First-principles data

formula  space group  case  functional  result  measured
Mg2CdSe3  Cmc21, no. 36  temperature: 300  Boltzmann equation in r2SCAN+rVV10  mean lattice thermal conductivity at 300 K by the Boltzmann equation in r2SCAN 5.23 W/(m K); lattice thermal conductivity in its worst direction at 300 K by the Boltzmann equation in r2SCAN 4.75 W/(m K); ratio of the best direction's lattice thermal conductivity to the worst's at 300 K by the Boltzmann equation in r2SCAN 1.24; mean width of the phonons, as a share of their frequency, at 300 K by the Boltzmann equation in r2SCAN 1.05 %; share of the lattice thermal conductivity that is tunnelling between modes at 300 K by the Boltzmann equation in r2SCAN 1.78 %  -
AgZnGaSe3  C2221, no. 20  temperature: 300  Boltzmann equation in r2SCAN  mean lattice thermal conductivity at 300 K by the Boltzmann equation in r2SCAN 1.51 W/(m K); lattice thermal conductivity in its worst direction at 300 K by the Boltzmann equation in r2SCAN 1.21 W/(m K); ratio of the best direction's lattice thermal conductivity to the worst's at 300 K by the Boltzmann equation in r2SCAN 1.45; mean width of the phonons, as a share of their frequency, at 300 K by the Boltzmann equation in r2SCAN 3.14 %; share of the lattice thermal conductivity that is tunnelling between modes at 300 K by the Boltzmann equation in r2SCAN 10.16 %  -
Cd2GeSiP4  I-4, no. 82  temperature: 300  Boltzmann equation in r2SCAN  mean lattice thermal conductivity at 300 K by the Boltzmann equation in r2SCAN 12.80 W/(m K); lattice thermal conductivity in its worst direction at 300 K by the Boltzmann equation in r2SCAN 12.20 W/(m K); ratio of the best direction's lattice thermal conductivity to the worst's at 300 K by the Boltzmann equation in r2SCAN 1.07; mean width of the phonons, as a share of their frequency, at 300 K by the Boltzmann equation in r2SCAN 0.90 %; share of the lattice thermal conductivity that is tunnelling between modes at 300 K by the Boltzmann equation in r2SCAN 0.44 %  -
MgCd2Te3  Imm2, no. 44  temperature: 300  Boltzmann equation in r2SCAN+rVV10  mean lattice thermal conductivity at 300 K by the Boltzmann equation in r2SCAN 4.32 W/(m K); lattice thermal conductivity in its worst direction at 300 K by the Boltzmann equation in r2SCAN 4.03 W/(m K); ratio of the best direction's lattice thermal conductivity to the worst's at 300 K by the Boltzmann equation in r2SCAN 1.14; mean width of the phonons, as a share of their frequency, at 300 K by the Boltzmann equation in r2SCAN 1.77 %; share of the lattice thermal conductivity that is tunnelling between modes at 300 K by the Boltzmann equation in r2SCAN 1.55 %  -
wurtzite-derived Mg2SbN3  -  -  Boltzmann equation in r2SCAN  mean lattice thermal conductivity at 300 K by the Boltzmann equation in r2SCAN 41.67 W/(m K); lattice thermal conductivity in its worst direction at 300 K by the Boltzmann equation in r2SCAN 38.33 W/(m K); ratio of the best direction's lattice thermal conductivity to the worst's at 300 K by the Boltzmann equation in r2SCAN 1.25; mean width of the phonons, as a share of their frequency, at 300 K by the Boltzmann equation in r2SCAN 0.48 %; share of the lattice thermal conductivity that is tunnelling between modes at 300 K by the Boltzmann equation in r2SCAN 0.36 %  -
Ba2Sc2O5  Ima2, no. 46  temperature: 300  Boltzmann equation in r2SCAN  mean lattice thermal conductivity at 300 K by the Boltzmann equation in r2SCAN 3.20 W/(m K); lattice thermal conductivity in r2SCAN at 300 K in the worst direction 2.70 W/(m K); ratio of the lattice thermal conductivity in r2SCAN at 300 K in the best direction to that in the worst 1.42; mean width of the phonons, as a share of their frequency, in r2SCAN at 300 K 3.4 %; share of the lattice thermal conductivity that is tunnelling between modes at 300 K by the Boltzmann equation in r2SCAN 14.33 %  -
InAl2F9  P-3c1  temperature: 300, grain: 20  Boltzmann equation in r2SCAN  mean lattice thermal conductivity at 300 K by the Boltzmann equation in r2SCAN 4.93 W/(m K); lattice thermal conductivity in its worst direction at 300 K by the Boltzmann equation in r2SCAN 4.02 W/(m K); ratio of the best direction's lattice thermal conductivity to the worst's at 300 K by the Boltzmann equation in r2SCAN 1.68; mean width of the phonons, as a share of their frequency, at 300 K by the Boltzmann equation in r2SCAN 1.94 %; share of the lattice thermal conductivity that is tunnelling between modes at 300 K by the Boltzmann equation in r2SCAN 10.88 %; mean lattice thermal conductivity in r2SCAN at 300 K in grains of 20 nm 2.51 W/(m K)  -
Mg3ZnSe4  Pmn21, no. 31  temperature: 300  Boltzmann equation in r2SCAN  mean lattice thermal conductivity at 300 K by the Boltzmann equation in r2SCAN 12.33 W/(m K); lattice thermal conductivity in r2SCAN at 300 K in the worst direction 12.21 W/(m K); ratio of the best direction's lattice thermal conductivity to the worst's at 300 K by the Boltzmann equation in r2SCAN 1.02; mean width of the phonons, as a share of their frequency, at 300 K by the Boltzmann equation in r2SCAN 0.80 %; share of the lattice thermal conductivity that is tunnelling between modes at 300 K by the Boltzmann equation in r2SCAN 1.07 %  -
Ga4SnSb2Se  I-4, no. 82  temperature: 300  Boltzmann equation in r2SCAN+rVV10  mean lattice thermal conductivity at 300 K by the Boltzmann equation in r2SCAN 8.69 W/(m K); lattice thermal conductivity in its worst direction at 300 K by the Boltzmann equation in r2SCAN 7.92 W/(m K); ratio of the best direction's lattice thermal conductivity to the worst's at 300 K by the Boltzmann equation in r2SCAN 1.15; mean width of the phonons, as a share of their frequency, at 300 K by the Boltzmann equation in r2SCAN 1.00 %; share of the lattice thermal conductivity that is tunnelling between modes at 300 K by the Boltzmann equation in r2SCAN 1.00 %  -
zinc-blende CdSe  F-43m  temperature: 300, grain: 20  Boltzmann equation in r2SCAN  mean lattice thermal conductivity at 300 K by the Boltzmann equation in r2SCAN 8.21 W/(m K); lattice thermal conductivity in its worst direction at 300 K by the Boltzmann equation in r2SCAN 8.21 W/(m K); ratio of the best direction's lattice thermal conductivity to the worst's at 300 K by the Boltzmann equation in r2SCAN 1.00; mean width of the phonons, as a share of their frequency, at 300 K by the Boltzmann equation in r2SCAN 2.77 %; share of the lattice thermal conductivity that is tunnelling between modes at 300 K by the Boltzmann equation in r2SCAN 1.77 %; mean lattice thermal conductivity in r2SCAN at 300 K in grains of 20 nm 1.69 W/(m K)  CdSe (P63mc): thermal conductivity = 9 W/(m K) (300 K, approximate)
MgCdSi2P4  I-4, no. 82  temperature: 300, grain: 50  Boltzmann equation in r2SCAN  mean lattice thermal conductivity at 300 K by the Boltzmann equation in r2SCAN 13.51 W/(m K); lattice thermal conductivity in its worst direction at 300 K by the Boltzmann equation in r2SCAN 12.71 W/(m K); ratio of the best direction's lattice thermal conductivity to the worst's at 300 K by the Boltzmann equation in r2SCAN 1.09; mean width of the phonons, as a share of their frequency, at 300 K by the Boltzmann equation in r2SCAN 0.74 %; share of the lattice thermal conductivity that is tunnelling between modes at 300 K by the Boltzmann equation in r2SCAN 0.76 %; mean lattice thermal conductivity in grains of 50 nm at 300 K by the Boltzmann equation in r2SCAN 4.05 W/(m K)  -
Zn5Te4S  I-4, no. 82  temperature: 300  Boltzmann equation in r2SCAN+rVV10  mean lattice thermal conductivity at 300 K by the Boltzmann equation in r2SCAN 10.12 W/(m K); lattice thermal conductivity in its worst direction at 300 K by the Boltzmann equation in r2SCAN 9.60 W/(m K); ratio of the best direction's lattice thermal conductivity to the worst's at 300 K by the Boltzmann equation in r2SCAN 1.08; mean width of the phonons, as a share of their frequency, at 300 K by the Boltzmann equation in r2SCAN 0.96 %; share of the lattice thermal conductivity that is tunnelling between modes at 300 K by the Boltzmann equation in r2SCAN 0.82 %  -
CdZn3Te4  I-42m, no. 121  temperature: 300  Boltzmann equation in r2SCAN  mean lattice thermal conductivity at 300 K by the Boltzmann equation in r2SCAN 7.67 W/(m K); lattice thermal conductivity in r2SCAN at 300 K in the worst direction 7.39 W/(m K); ratio of the best direction's lattice thermal conductivity to the worst's at 300 K by the Boltzmann equation in r2SCAN 1.06; mean width of the phonons, as a share of their frequency, at 300 K by the Boltzmann equation in r2SCAN 1.09 %; share of the lattice thermal conductivity that is tunnelling between modes at 300 K by the Boltzmann equation in r2SCAN 1.32 %  -
MgZrO3  R-3, no. 148  temperature: 300  Boltzmann equation in r2SCAN  mean lattice thermal conductivity at 300 K by the Boltzmann equation in r2SCAN 8.93 W/(m K); lattice thermal conductivity in its worst direction at 300 K by the Boltzmann equation in r2SCAN 8.77 W/(m K); ratio of the best direction's lattice thermal conductivity to the worst's at 300 K by the Boltzmann equation in r2SCAN 1.06; mean width of the phonons, as a share of their frequency, in r2SCAN at 300 K 1.9 %; share of the lattice thermal conductivity that is tunnelling between modes at 300 K by the Boltzmann equation in r2SCAN 4.53 %  -